Calculated properties

crystal & symmetry & case & functional & remark & result \\
\hline
amorphous form of Ga2O3 & - & O atom (bonded to 3 Ga; 3.48 Å from the defect) at an O vacancy holding one H (charge +1; as H on metal; the missing O was bonded to 3 Ga; nearest metals Ga at 1.7 Å, Ga at 1.9 Å, Ga at 2.5 Å, Ga at 3.1 Å and Ga at 3.5 Å) & r²SCAN & such values missed their lab check; a learned potential made the glass & C_Q(¹⁷O) 5.86 MHz; electric field gradient asymmetry parameter 0.33 \\
ionizing collision of an electron with a free CHFBr molecule producing CHF + Br⁺ + 2e & - & - & r²SCAN-D4//ωB97X-D3(BJ) & not checked against measurements & 0 K thermochemical limit for the reaction 14.92 eV \\
Rh(111)-supported Ni5 cluster & - & lowest-energy isomer identified, without surface reaction & GGA-PBEsol & the same calculation in r2SCAN+rVV10 missed its lab check & energy per atom to break the cluster up completely into isolated adatoms on the surface 0.52 eV; ΔE for detaching one adatom to infinite separation on the surface 0.86 eV; formation energy per atom relative to the bulk metal 0.64 eV; E_bind per atom, free-atom reference (positive = stable) 4.82 eV; energy to split into supported clusters of 3 and 2 atoms 1.16 eV \\
gas-phase reaction Al(CH3CH(CH2)CH3)2(N(CH3)2) → Al(CH3CH(CH2)CH3)(N(CH3)2) + CH3CH(CH2)CH3 & - & - & CCSD(T)//PBE0-D3(BJ) & not checked against measurements & ΔrH(298 K) 331.5 kJ/mol \\
rhombohedral Cl1 H1 Lu1 & R-3m & at the r2SCAN equilibrium geometry & HSE & without dispersion, so weakly bound layers or chains may lie too far apart & G/A (ballistic) across (0001) 0.0181 ×10¹⁵ S/m²; G/A (ballistic) across (10-10) 0.102 ×10¹⁵ S/m²; G/A (ballistic) across (11-20) 0.102 ×10¹⁵ S/m²; G/A (ballistic) across (10-11) 0.101 ×10¹⁵ S/m² \\
Al-substituted rutile TiO2 (16-f.u. supercell, 2 Al_Ti, 1 oxygen vacancy) & - & lowest-energy configuration found, (001) film under 0% biaxial strain, space group Cm, ideal rutile axes with a ≤ b, single domain at 0 K and constant strain & GGA-PBEsol & the same calculation in r2SCAN+rVV10 missed its lab check; functionals disagree over twofold along one direction; functionals disagree on whether it's polar; the cell is polar, so this may be a frozen ferroelectric's response; undoped rutile TiO2 comes out much too soft & average static dielectric constant 169; out-of-plane static dielectric constant 279; static dielectric constant along a 114; static permittivity in the b direction 114; static dielectric tensor component εcc 279 \\
gas-phase reaction Sn(NCO)4 → Sn(NCO)3 + NCO & - & - & a collision-limit estimate on ωB97M-V//PBE0-D3(BJ) & not checked against measurements & upper limit of log10 k∞ (k∞ in s⁻¹) at 200 °C -20.4; upper limit of log10 k∞ (k∞ in s⁻¹) at 300 °C -13.7; upper limit of log10 k∞ (k∞ in s⁻¹) at 400 °C -9.0 \\
the gas-phase ion-pair formation e⁻ + CClBrI2 → CBrI2⁺ + Cl⁻ + e⁻ & - & - & PBE0-D3(BJ)//ωB97X-D3(BJ) & not checked against measurements & 0 K thermochemical limit for the reaction 6.81 eV \\
CHC* on CO-precovered Ru(0001), 7.9 CO nm⁻² & - & slab cell with a surface area of 1.02 nm² & rev-vdW-DF2 & this method missed its lab check on clean surfaces & formation energy ΔEf with respect to gaseous CH4 and H2 2.13 eV; change in E_ads with respect to the pristine surface (positive = less strongly bound) 0.29 eV \\
OH-terminated m-HfO2(-111) (terminal OH: 2.3 nm⁻², bridging OH: 2.3 nm⁻²) & - & surface O atom (bonded to Hf, and to Hf of the adsorbate; accepting an H bond from O; level with the adsorbate-free surface's top heavy atom) beside the adsorbed product of the step O-Hf(NEtMe)3* + O3 → O-Hf(NEtMe)2(NMeCHMe-OOOH)* (earlier: Hf(NEtMe)4 binds at O-H and loses NEtMe as HNEtMe), adsorbate coverage of 0.76 per nm² & HSE06 ΔSCF on r²SCAN+rVV10 geometries & its lab check passed, but had no case like this; the product may have lower forms & O 1s core-level binding energy (CLBE, from the surface's pre-adsorption vacuum level, aligned to one measured peak) 535.07 eV; EB(O 1s) − EB(substrate O 1s) -0.13 eV \\
cubic BN (boron nitride) & F-43m & glide on (111) with slip vector 1/2[1-10], shuffle-set slip, 10×10²⁰ conduction electrons per cubic centimeter & r²SCAN & - & magnitude of the slip vector 2.552 Å \\
Cl diffusion in bulk bcc Mo & - & - & GGA-PBEsol & the same calculation in r2SCAN missed its lab check & migration barrier of the Cl interstitial or interstitialcy 0.06 eV \\
otherwise H-covered Si(001)-2×1 & - & reaction PH3(g) → PH2* + H* (dissociative adsorption; PH2 goes to the Si atom and H to the Ge atom) at the two atoms of one dimer (bare Si and bare Ge), 2.36 nm² cell & ωB97M-V//r²SCAN+rVV10 with a CCSD(T) cluster correction & r2SCAN+rVV10 missed its lab check on barriers & Ea (relative to the adsorbed state) 0.86 eV; ΔE‡ measured from the infinitely separated reactants -0.26 eV; reverse reaction barrier 1.91 eV \\
amorphous ternary oxide containing indium and gallium in a mole ratio of 1 to 2 & - & O atom (bonded to 2 In and 1 Ga at 1.92 to 2.14 Å), quenched structure 2, no defects & r²SCAN & such values missed their lab check; a learned potential made the glass & C_Q(¹⁷O) 5.59 MHz; electric field gradient asymmetry parameter 0.67 \\
a-In–Ga–Zn–O with cation ratio In:Ga:Zn = 2:1:1 & - & Zn atom (bonded to 5 O at 1.96 to 2.42 Å), quenched structure 4, no defects & r²SCAN & such values missed their lab check; a learned potential made the glass & electric quadrupole interaction constant C_Q(⁶⁷Zn) 34.0 MHz; electric field gradient asymmetry parameter 0.17 \\
conversion of H2O and Ge(GeH3)4 to GeH4 and Ge(OH)(GeH3)3 in an aqueous medium & - & un-ionized molecules at 1 M in pure water, without explicit solvation & PBE0-D3(BJ)/SMD//B3LYP-D4 & checked against only a few measurements & free energy of reaction ΔGr (T = 25 °C) 34.6 kJ/mol \\